(110) YZrZn₂ surface in Fm3̄m, #225, 9.6 Å film / PBEsol / surface energy per unit area 1.40 J m-2
(101) Ti₃MoCo₂ surface in P4/mmm, #123, 5.7 Å film / PBEsol / surface energy per unit area 2.81 J m-2
Pd2NiAu in R-3m, (11-20) surface, 5.5 Å film / r2SCAN+rVV10 (remark: doubtful: it includes the strain energy of another functional's geometry) / surface energy per unit area 1.97 J m-2
(100) SmRu₂Ge₂ surface in I4/mmm, #139, 4.2 Å film / PBEsol (remark: doubtful) / surface energy per unit area 1.82 J m-2
(110) CoB surface in I4₁/amd, #141, 6.2 Å film / r²SCAN / surface energy per unit area 2.30 J m-2
(101̄0) InBiO₂ surface in P6₃/mmc, #194, 8.7 Å film / HSE06 (remark: doubtful: it includes the strain energy of another functional's geometry) / surface energy per unit area 0.63 J m-2
(010) LaYNiCu surface in Amm2, #38, 3.8 Å film / MACE-MPA-0 (machine-learned potential) / surface energy per unit area 0.86 J m-2
Ba4Sr4Ca5 in I4/m, (100) surface, 22.2 Å film / AM05 (remark: doubtful: it includes the strain energy of another functional's geometry) / surface energy per unit area 0.58 J m-2